formula  system  functional  remark  initial-state oxygen 1s core-electron binding energy minus its mean value in the film without defects [eV]  initial-state O 1s core-level binding energy shift relative to the same atom in the defect-free structure [eV]
a-InGaZnO4 (cooling rate 3 K/ps)  O atom (bonded to 1 In and 2 Ga; 3.89 Å from the defect) at an O vacancy (charge 0; the missing O was bonded to 1 In, 1 Ga and 1 Zn; nearest metals In at 1.7 Å, Zn at 2.0 Å, Ga at 2.1 Å, Zn at 2.8 Å and Ga at 3.1 Å)  DFT (r2SCAN)  not checked against measurements; a learned potential made the glass; it may ionize in a larger cell; with the core hole its sign may differ  0.34  0.08
amorphous In-Ga-Zn oxide (In:Ga:Zn = 10:1:1)  O atom (bonded to 3 In and 1 Zn; 3.44 Å from the defect) at interstitial H (charge +1; as a hydroxyl; nearest metals Zn at 2.2 Å, In at 2.6 Å, In at 2.7 Å, In at 2.8 Å and In at 2.9 Å)  DFT (r2SCAN)  not checked against measurements; a learned potential made the glass; without the cell's charged background, about 0.2 eV higher per unit of positive charge; with the core hole its sign may differ  0.08  0.22
amorphous oxide with a metal composition of In:Ga:Zn = 3:1:2  O atom (bonded to 3 In and 1 Zn; 3.27 Å from the defect) at an O vacancy (charge +2; the missing O was bonded to 3 In and 1 Zn; nearest metals Zn at 1.9 Å, In at 2.3 Å, In at 2.4 Å, In at 2.6 Å and In at 3.4 Å)  DFT (r2SCAN)  not checked against measurements; a learned potential made the glass; includes a lasting rearrangement of the glass; without the cell's charged background, about 0.2 eV higher per unit of positive charge; with the core hole its sign may differ  0.41  0.38
amorphous In-Ga-Zn oxide (In:Ga:Zn = 1:1:2)  O atom (bonded to 2 In and 2 Zn; to 1 In and 2 Zn without the defect; 3.10 Å from the defect) at an O vacancy holding one H (charge +1; as H on metal; the missing O was bonded to 1 In, 1 Ga and 2 Zn; nearest metals Zn at 1.9 Å, Ga at 1.9 Å, In at 2.2 Å, Zn at 2.4 Å and In at 3.4 Å)  DFT (r2SCAN)  not checked against measurements; a learned potential made the glass; without the cell's charged background, about 0.2 eV higher per unit of positive charge; with the core hole its sign may differ  -0.01  0.15
amorphous In-Ga-Zn oxide (In:Ga:Zn = 2:1:1)  O atom (bonded to 1 Ga and 2 Zn; 3.38 Å from the defect) at an O vacancy holding two H (charge 0; as two H on metals; the missing O was bonded to 2 Ga and 1 Zn; nearest metals Ga at 1.9 Å, Zn at 1.9 Å, Ga at 2.2 Å, Ga at 2.8 Å and In at 3.6 Å)  DFT (r2SCAN)  not checked against measurements; a learned potential made the glass; includes a lasting rearrangement of the glass; with the core hole its sign may differ  -0.22  0.31
amorphous In-Zn oxide (In:Zn = 2:1)  O atom (bonded to 4 In; 3.74 Å from the defect) at an O vacancy (charge +2; the missing O was bonded to 3 In and 1 Zn; nearest metals Zn at 1.9 Å, In at 2.3 Å, In at 2.6 Å, In at 2.7 Å and In at 3.2 Å)  DFT (r2SCAN)  not checked against measurements; a learned potential made the glass; without the cell's charged background, about 0.2 eV higher per unit of positive charge; with the core hole its sign may differ  0.24  0.40
In-Ga-O in the amorphous phase (In:Ga at. ratio 3:1)  O atom (bonded to 3 In; 3.27 Å from the defect) at interstitial H (charge -1; as a hydroxyl; nearest metals In at 2.7 Å, In at 2.7 Å, In at 2.7 Å, Ga at 2.8 Å and In at 3.2 Å)  DFT (r2SCAN)  not checked against measurements; a learned potential made the glass; metals trap two of the electrons, and in HSE06 such forms are almost never as stable as charge +1; includes a lasting rearrangement of the glass; without the cell's charged background, about 0.2 eV higher per unit of positive charge; with the core hole its sign may differ  -0.03  0.26
amorphous oxide with a metal composition of In:Ga:Zn = 4:2:3  O atom (bonded to 1 In and 3 Zn; 3.53 Å from the defect) at interstitial H (charge -1; as a hydroxyl; nearest metals In at 2.6 Å, In at 2.7 Å, In at 2.8 Å, In at 2.8 Å and Zn at 3.1 Å)  DFT (r2SCAN)  not checked against measurements; a learned potential made the glass; it may ionize in a larger cell; metals trap two of the electrons, and in HSE06 such forms are almost never as stable as charge +1; includes a lasting rearrangement of the glass; without the cell's charged background, about 0.2 eV higher per unit of positive charge; with the core hole its sign may differ  -0.31  -0.83